Simulation summary

Task: estimate the r2SCAN+D3(BJ) result for S4Se4TiZr3 [Cm] (remark: doubtful: the cell and its end members may not have kept one structure).
Answer: ΔE_mix vs. P63mc ZrSSe and P63mc TiSSe 17.20 meV atom⁻¹